Calculated properties

Formula & Space group & Functional & Remark & Result \\
\hline
YCuGa5 & P4/mmm & HSE06 & without LO-TO splitting & ω$_{max}$(Γ) 221 1/cm \\
ZrVSe4 & C2/m & rVV10 & - & formation enthalpy -0.9 eV atom⁻¹ \\
alpha-Zn$_{2}$V$_{2}$O$_{7}$ & - & LDA & - & calculated minimum direct energy gap 2.498 eV \\
Ga$_{4}$Al$_{3}$Sb$_{4}$As$_{3}$ & R3m & HSE06 & - & CBM effective mass 0.08 mₑ \\